At the rev-vdW-DF2//r2SCAN+rVV10 level, the reaction CH3O3S* + H2O → MeSO3H + OH* at a full inhibitor layer of methanesulfonic acid (bound by MeSO3H + OH* → CH3SO3* + H2O; 4.2 per nm²) on amorphous HfO2 with 6.7 OH per 100 Å² of surface (surface cell area 1.19 nm²) (remark: r2SCAN+rVV10 missed its lab check on layers' densities and losses; a higher saddle may lie on the way; one patch of a glass that a learned potential made) shows a transition-state energy relative to the adsorbed state of 2.41 eV and a ΔETS (vs. separated reactants) of 1.60 eV.
At the ωB97M-V//r2SCAN+rVV10 level, the reaction O-H* + Hf(MeCp)2Me(OMe) → O-Hf(MeCp)2Me* + MeOH (Hf(MeCp)2Me(OMe) = methoxo(methyl)bis(methylcyclopentadienyl)hafnium) on amorphous Al2O3 with 7.2 OH per nm² (2.22 nm² cell) (remark: r2SCAN+rVV10 missed its lab check on barriers; a lower path may exist; includes a rearrangement of the surface; one patch of a glass that a learned potential made; the slab has a lower form) shows a transition-state energy relative to the adsorbed state of 0.81 eV.
At the rev-vdW-DF2//r2SCAN+rVV10 level, the reaction O-H* + SiH2(NEt2)2 → O-SiH(NEt2)2* + H2 (first ligand exchange) on OH-covered a-SiO2 with 4.1 OH sites per nm² (cell area 1.45 nm²) (remark: r2SCAN+rVV10 missed its lab check on barriers; one patch of a glass that a learned potential made) shows a barrier height ΔE‡ referenced to the adsorbed reactant state of 1.37 eV, a transition state energy ETS referenced to the non-interacting reactants of 0.18 eV, a reverse barrier from the adsorbed products of 2.17 eV and an overall barrier Eb (biggest climb from any state to a downstream state, up to and including desorption) of 1.37 eV.
According to HSE06-D3(BJ)//r2SCAN+rVV10, the reaction PH3(g) → PH2* + H* (dissociative adsorption; PH2 goes to the Si atom and H to the C atom) at the two atoms of one dimer (bare Si and bare C) on bare silicon (001) wafer surface, 2×1 reconstructed (2.36 nm² supercell) (remark: r2SCAN+rVV10 missed its lab check on barriers; the adsorbed state is at another site) has a forward reaction barrier from the adsorbed state of 1.02 eV.
At the HSE06-D3(BJ)//r2SCAN+rVV10 level, the etch step (*Si)(*SiH)2SiH + CF3(g) → (*Si)(*SiH)2Si• + CHF3(g) (CF3• taking H) on H-terminated Si(110) (one H per surface Si atom) (cell area 1.25 nm²) (remark: this method missed its lab check on barriers; semilocal DFT tends to lower or remove radicals' barriers) shows a ΔE‡ relative to the adsorbed reactants of 0.06 eV, a transition state energy ETS referenced to the free reactants of -0.08 eV, a reverse barrier from the adsorbed products of 1.34 eV and a max(E_later − E_earlier) over all pairs of states on the reaction pathway, desorption included of 0.16 eV.
At the rev-vdW-DF2//r2SCAN+rVV10 level, the reaction [C4H9O3P]H* + MoOCl4 → [C4H9O3P]MoOCl3* + HCl at a full inhibitor layer of butylphosphonic acid (bound by BuPO3H2 → PC4H10O3* + ½ H2; 5.6 per nm²), less one molecule per cell, on clean TiN(100) (surface cell area 1.78 nm²) (remark: not checked against measurements; the adsorbed precursor is ionized, so this holds only at about one per cell) shows a transition-state energy relative to the adsorbed state of 1.76 eV.
At the r2SCAN on r2SCAN+rVV10 geometries level, the reaction B-N + H2 → B-H + H-N of one molecule with one B-N bond in amorphous SiBCN with 8% H (modelled as Si28B24N54C8H10) (at the bond with the lowest transition state found) (remark: barely checked against measurements; the glass is a bond-switching model; this glass's gap and easiest reactions may be those of defects; probably about 0.2 eV too low, to judge by coupled cluster on molecules) shows a reaction barrier measured from the molecule's most stable state beside the bond of 0.81 eV.
According to r2SCAN+rVV10, the reaction CH3* + H* → CH4(g) (recombinative desorption) at two neighbouring top atoms (Ga-CH3 and Ga-H) on otherwise H-covered GaN(0001), strained by −1.5% in its plane (H on three top atoms in four, 1.02 nm² cell) (remark: this method missed its lab check on barriers) has an Ea of 2.54 eV and a reverse barrier from the adsorbed products of 0.44 eV.
At the HSE06-D3(BJ)//r2SCAN+rVV10 level, the etch step (*Ge)2(*SiH)GeF + HF(g) → (*Ge)(*SiH)GeF2 + *GeH (HF breaking the Ge-Ge back bond) on Si0.5Ge0.5(100)-(2×1) with one H per dimer atom (1.22 nm² supercell) (remark: r2SCAN+rVV10 missed its lab check on barriers; one random arrangement of the alloy) shows an intrinsic barrier from the adsorbed state of 1.87 eV, an apparent activation barrier relative to the separated reactants of 1.39 eV and a reverse activation barrier, Ea,rev of 1.23 eV.
According to RPBE//r2SCAN+rVV10, the reaction C (adatom) + Si (top layer) → C (top layer) + Si (adatom) (an adatom's exchange into the top layer) on clean (2×1)-reconstructed Si0.5Ge0.5(001) under −2.0% epitaxial strain, matched to Si (2.36 nm² supercell) (remark: not checked against measurements; one random arrangement of the alloy) has an Ea of 0.95 eV and a barrier for the reverse reaction of 1.32 eV.
At the RPBE//r2SCAN+rVV10 level, the etch step *NH + HBr(g) → Br (on 1 Al) + *NH-H (HBr splitting its H-Br bond; once the site has reacted with 1 HBr) on clean AlN(10-10) surface (cell area 0.93 nm²) (remark: not checked against measurements) shows a ΔE‡ relative to the adsorbed reactants of 0.48 eV, a transition state energy ETS referenced to the free reactants of 0.25 eV and a reverse activation barrier of 1.93 eV.
At the r2SCAN+rVV10 level, the reaction SiMe3(NMe2) → C5H14NSi* + H* (by C-H scission, on the surface's metal atoms; SiMe3(NMe2) = (dimethylamino)trimethylsilane) on bare tetragonal W2N(001), of the β-Mo2N type (surface cell area 1.46 nm²) (remark: this method missed its lab check on barriers; a structure isn't fully relaxed; the slab has a lower form) shows a transition-state energy relative to the adsorbed state of 0.46 eV and a ΔETS (vs. separated reactants) of -1.30 eV.
According to r2SCAN+rVV10, the reaction iPrOH → C3H7O* + H* (by C-H scission; iPrOH = isopropanol) on Ru (0001), bare (surface cell area 1.01 nm²) (remark: this method missed its lab check on barriers) has a transition-state energy relative to the adsorbed state of 0.60 eV and a ΔETS (vs. separated reactants) of -0.49 eV.
At the r2SCAN+rVV10 level, the reaction SiPh(OMe)3 → SiPh(OMe)2* + OMe* (SiPh(OMe)3 = trimethoxy(phenyl)silane) on W (110), bare (surface cell area 1.13 nm²) (remark: this method missed its lab check on barriers; crowded by its periodic images) shows a transition-state energy relative to the adsorbed state of 0.61 eV and a ΔETS (vs. separated reactants) of -4.10 eV.
At the HSE06-D3(BJ)//r2SCAN+rVV10 with a CCSD(T) cluster correction level, the reaction H(g) + Cl* → HCl(g) (abstraction by a radical) at a surface Ge atom on Cl-terminated Ge(001)-(2×1) (2.56 nm² supercell) (remark: r2SCAN+rVV10 missed its lab check on barriers) shows a forward reaction barrier from the adsorbed state of 0.22 eV, a relative energy of the transition state (zero = separated reactants) of 0.21 eV, a reverse barrier from the adsorbed products of 1.37 eV and a max(Ej − Ei) over all states i and later states j of the reaction path, including the desorbed state of 0.23 eV.
At the RPBE//r2SCAN+rVV10 level, the reaction Mg(C5H5)2(g) + H* → MgC5H5* + C5H6(g) (exchange with a surface group; the molecule's C atom bonds to the surface group's H atom, and the rest of the molecule stays on the surface) at a surface N adatom on H-covered InN(0001)-2×2 with N adatoms (1.30 nm² cell) (remark: not checked against measurements; a barrierless path may exist; a higher saddle may lie on the way; the saddle covers only a later part of the step) shows a forward reaction barrier from the adsorbed state of 1.37 eV, a relative energy of the transition state (zero = separated reactants) of 1.75 eV, a reverse barrier from the adsorbed products of 0.52 eV and a max(Ej − Ei) over all states i and later states j of the reaction path, including the desorbed state of 1.75 eV.